DFT results

Q: What does DFT-PBEsol give for the (102) surface of BaCoGa6 [P4/mmm] (no spin)?
A: The work function is 3.96 eV.

Task: estimate the DFT (r2SCAN) result for Na2Mg2NiGa4Al18Ti2O41 [Cm].
Answer: maximum local moment m_max 1.62 μB, spontaneous magnetization 0.00 T and min(E_non-FM) − EFM -3 meV per magnetic atom

Task: estimate the DFT (r2SCAN) result for TlBi4Sb3I22 [P-1].
Answer: cell volume per atom 46.3 Å³/atom

Q: What does band alignment (HSE06, as a correction to r2SCAN+rVV10) give for the ZnInGa2As3Te (010) surface [Pmn21]?
A: The HSE06 minimum band offset relative to rutile TiO2 is -3.13 eV, the VBO relative to rutile TiO2 (HSE06, positive for a VBM below that of the rutile) is -3.13 eV and the HSE06 conduction band minimum of the most stable surface referenced to the rutile TiO2 CBM is 0.73 eV.

Task: estimate the DFT (r2SCAN) result for Co2BeZn [P4/mmm].
Answer: modulus of rigidity (G) 85 GPa and Young's modulus of elasticity 217 GPa

Task: estimate the DFT (r2SCAN) result for Ta2Nb3O12 [Pbcn].
Answer: theoretical band-gap energy 0.00 eV

Task: estimate the r2SCAN+rVV10 result for In2SnSe [I-42d].
Answer: modulus of rigidity (G) 17 GPa and Young's modulus of elasticity 45 GPa

Task: estimate the r2SCAN+rVV10 result for La4Si3 [I-43d].
Answer: bulk modulus 54 GPa

Q: What does r2SCAN+U give for CoGeTeO6 [Cmm2]?
A: The maximum local moment m_max is 2.59 μB, the spontaneous magnetization is 0.00 T and the min(E_non-FM) − EFM is -5.1 meV per magnetic atom.

Task: estimate the evGW0 from r2SCAN result for InSnF7 [P21].
Answer: smallest direct gap from eigenvalue self-consistent GW0 8.12 eV

Q: What does DFT (r2SCAN) give for K6Nb5V5O28 [Cm]?
A: The cell volume per atom is 14.8 Å³/atom.

Q: What does DFT (r2SCAN) give for ZrRuSb [F-43m]?
A: The modulus of rigidity (G) is 50 GPa and the Young's modulus of elasticity is 135 GPa.